Calculated properties

We ran r2SCAN molecular dynamics on the recoil ejection of OH from the surface of fluorinated monoclinic HfO2(001), with 7.6 bridging F per nm², then modified (added HF: 0.9 per nm²) (T = 0 K, supercell area 1.06 nm², outward normal recoil of the whole OH species, with its O atom 0.96 Å deeper than the topmost atom and 2 O–Hf bonds to the surface) (remark: not checked against measurements) and found that its outward kinetic energy left to the OH once it has escaped (estimated after a recoil of 7.634 eV) is 0.34 eV and its outward kinetic energy left to the OH once it has escaped (estimated after a recoil of 9.308 eV) is 2.19 eV.